Calculated properties

Crystal  Symmetry  Theory  G-modulus [GPa]  Young modulus [GPa]
Ti<sub>3</sub>Au<sub>2</sub>N<sub>2</sub>  P-3m1  r2SCAN  61  165
TaMoN<sub>2</sub>  P6<sub>3</sub>/mmc  r2SCAN  260  628
ZrSb2  I4/mcm  PBEsol  56  142
Hg3CdTe4  P-43m  r2SCAN+rVV10  13  36
CsSc<sub>3</sub>Pt<sub>2</sub>Sn  I4/mmm  r2SCAN  16  39
Zr4C3S  P63/mmc  r2SCAN  137  333
TiRu4Ta3O16  Pmm2  r2SCAN  98  261
trirutile-type Al<sub>2</sub>TeO<sub>6</sub>  -  r2SCAN+rVV10  148  366
gallium(III) iodide (GaI<sub>3</sub>)  Cmc2<sub>1</sub>  r2SCAN  4  9
Sc10Zr5Ru10Ag9Al  I4  r2SCAN  62  161
BaZr<sub>6</sub>Pb  Cmcm  r2SCAN  25  63
SrHg<sub>4</sub>O<sub>5</sub>  I4/m  r2SCAN  22  63
YPd5Bi2  I4/mmm  r2SCAN  21  55
Ba2La2Sb3  I213  r2SCAN+rVV10  25  64
Sr2LaSb3O11  Pn-3  r2SCAN  65  165
ZnBe<sub>3</sub>Te<sub>4</sub>  P6<sub>3</sub>mc  r2SCAN+rVV10  37  91
D024 TiNi<sub>3</sub>  -  r2SCAN+rVV10  111  286
La2CeYTi2O10  Pm  PBEsol  56  147
MgHg<sub>2</sub>Se<sub>2</sub>S  Cmc2<sub>1</sub>  r2SCAN+rVV10  14  39
RbTi<sub>5</sub>O<sub>8</sub>  Cm  r2SCAN  43  114
MnCoPtSn  F-43m  r2SCAN  60  160
Pt<sub>5</sub>Au<sub>4</sub>B  Cmcm  r2SCAN  27  78
ZrCu<sub>4</sub>Si<sub>2</sub>  P4<sub>2</sub>/mnm  r2SCAN  71  184
Sr<sub>3</sub>LaAl<sub>8</sub>  Cmcm  r2SCAN  37  89